Computed values

## Sr5NbV3O15 (P3m1)
DFT-PBEsol results
remark: doubtful: the cell and its end members may not have kept one structure
E_mix (ref. Sr5Nb4O15 and Sr5V4O15, both P-3m1): -9.965 meV/atom